Computed values

r²SCAN on r²SCAN+rVV10 geometries predicts that a surface Rh atom (bonded to 9 Rh, and to Cu of the adsorbate; level with the adsorbate-free surface's top heavy atom; one of 3 alike) beside the adsorbed product of the step Cu(acac)2 → Cu(acac)* + acac* on adsorbate-free Rh(111) (adsorbed at a surface density of 1.01 × 10¹⁴ per cm²) (remark: the product may have lower forms) has a Bader charge of Rh (ground state) of -0.04 e, a Bader charge of Rh (with the core hole, counting its charge) of -0.16 e and a range of the initial-state Rh 3d5/2 shifts over the like atoms (highest less lowest) of 0.08 eV.